Simulation summary

[rVV10] Hf2Zr2SSe7 (space group P3m1), V_S⁰, periodic cell with 48 atoms (remark: doubtful: the moment doesn't fit the electron count, so bands are partly filled on this k-mesh): total spin moment m_s of the cell = 1.068 μB, maximum spin magnetic moment on a single atom = 0.119 μB
[HSEsol] MoVSe2Te2 (space group P3m1), Sb_Mo, 1 out of 4: total spin moment m_s of the cell = 6.999 μB, maximum spin magnetic moment on a single atom = 1.382 μB